{"formula": "hexagonal Co6TiSiGe5", "sg": "P6mm, no. 183", "xc": "GGA-PBE", "DOS within ~0.4 eV of EF [states/eV per atom]": 0.732, "largest local magnetic moment (spin contribution) [Bohr magnetons]": 0.000, "spin polarization near EF [%]": -1.09}